## orthorhombic P2 W1 (Cmc2$_1$, No. 36), (010) surface, slab thickness = 5.6 Å
PBE results
nearest-neighbor distance averaged over all atoms: 2.318 Å
vertical distance between the film's topmost and bottommost nuclei: 4.616 Å
shortest interatomic distance: 2.239 Å

## Ga2NP (Pmn21), (100) surface, 7.0 Å film
PBEsol results
nearest-neighbor distance averaged over all atoms: 1.995 Å
vertical distance between the film's topmost and bottommost nuclei: 6.306 Å
shortest interatomic distance: 1.855 Å

## monoclinic Mo1 Pt1 S3 Se1 (Pm, No. 6), two-dimensional (2D) nanosheet, layer count 3
rVV10 results
nearest-neighbor distance averaged over all atoms: 2.427 Å
distance between the outermost atomic planes: 16.41 Å
mean interlayer spacing ⟨d⟩: 6.291 Å

## alpha-cristobalite SiO$_2$, (001) surface, slab thickness = 8.8 Å
PBEsol results
nearest-neighbor distance averaged over all atoms: 1.602 Å
vertical distance between the film's topmost and bottommost nuclei: 7.874 Å
shortest interatomic distance: 1.529 Å

## Au1 Cu3, (111)-oriented slab, roughly 11 Å in thickness, outermost Cu sites occupied by Pd
PBEsol results
nearest-neighbor distance averaged over all atoms: 2.606 Å
distance between the outermost atomic planes: 8.809 Å
first-neighbor distance from a substitutional site to the film's host atoms: 2.625 Å

## C54 TiSi$_2$ (Fddd, No. 70), (001) surface, slab thickness = 6.4 Å
PBE results
nearest-neighbor distance averaged over all atoms: 2.541 Å
vertical distance between the film's topmost and bottommost nuclei: 4.318 Å
shortest interatomic distance: 2.519 Å

## monoclinic Mo1 Si4 W1 (C2/m, No. 12), (100) surface, slab thickness = 11.8 Å
PBE results
nearest-neighbor distance averaged over all atoms: 2.565 Å
vertical distance between the film's topmost and bottommost nuclei: 10.30 Å
shortest interatomic distance: 2.528 Å

## Ru, (0001)-oriented slab, roughly 13 Å in thickness, outermost Ru sites occupied by Pd
PBEsol results
nearest-neighbor distance averaged over all atoms: 2.623 Å
distance between the outermost atomic planes: 10.71 Å
first-neighbor distance from a substitutional site to the film's host atoms: 2.712 Å